Crystal	Space group	Theory	Calculated VBM–CBM gap [eV]
Ta3Cr4	I4/mmm	r²SCAN	0.00